First-principles data

[harmonic transition-state theory on rev-vdW-DF2] reaction of adsorbed N,N'-dimethylacetamidinate with adsorbed N₂H₄ to give adsorbed N,N'-dimethylacetamidine and adsorbed NH₂NH on Ru(10-11), HMe-amd: N,N'-dimethylacetamidine, Me-amd: N,N'-dimethylacetamidinate (remark: this method missed its lab check on barriers): log10 of the forward rate constant in s⁻¹ (200 °C, per site at unit coverages) = 6.2, log10 of the forward rate constant in s⁻¹ (300 °C, per site at unit coverages) = 7.2, log10 of the forward rate constant in s⁻¹ (400 °C, per site at unit coverages) = 8.0, log10 of the backward rate constant in s⁻¹ (300 °C, per site at unit coverages) = 4.5
[ωB97M-V/SMD//B3LYP-D4] intermediate in the aqueous cleavage of the Si-O bond of Si(CH2NH2)(OH)2-OSiH3 (a cluster model of a low-k film or a silane's monolayer) by F⁻, 3 further explicit waters, etchant at 1 mol/L, associative path; at this point: adduct: Si-O Wiberg bond order (bond to the leaving group) = 0.52, intrinsic atomic orbital charge on the central Si = 1.80 e, intrinsic atomic orbital charge on the leaving O = -1.02 e, Si-F Wiberg bond order (new bond) = 0.44
[DFT (PBEsol)] the 180° domain wall on (100) in polar orthorhombic (Pca21) ZrO2, with the tetragonal pattern kept and the polar layers shifted by half a cell, strained across the polar axis by 0% along a and -3% along b (remark: not checked against measurements): wall energy = 472.9 mJ/m², change in polarization across the wall (with oxygen staying in its cation tetrahedron) = 121.6 μC/cm²
[rev-vdW-DF2 on r²SCAN+rVV10 geometries] one Rh adatom on freestanding perfect 1H-MoS₂ monolayer with the in-plane lattice expanded by 4% biaxially (remark: not checked against measurements): barrier to pass through the sheet from where it lands = 1.95 eV
[DFT (r2SCAN)] Os₃Sn₇ (Im-3m, No. 229), r2SCAN structure: mean Fermi velocity = 3.36 ×10⁵ m/s
[PBE0-D3(BJ)//ωB97X-D3(BJ)] the gas-phase dissociative ionization e⁻ + HfCl3(NHtBu) → HfCl2(NHtBu)⁺ (rearranged) + Cl + 2 e⁻ (remark: not checked against measurements): thermochemical threshold energy at 0 K = 11.63 eV
[ωB97M-V//ωB97X-D3(BJ)] gas-phase dissociative ionization e⁻ + HfEt(NMe2) → Hf(NMe2) + C2H5⁺ + 2 e⁻ (remark: not checked against measurements; the spin-orbit correction may lower a closed shell slightly too much): thermochemical threshold energy at 0 K = 10.77 eV
[rev-vdW-DF2] substitutional germanium impurity on a host site 2.2 Å below the stepped (211) face of iridium: height of Ge above the clean surface's top atoms = -2.28 Å, displacement of Ge from the lattice site = 0.04 Å, distance from Ge to the nearest Ir = 2.58 Å, Bader charge of Ge = 0.74 e, largest displacement of a host atom = 0.09 Å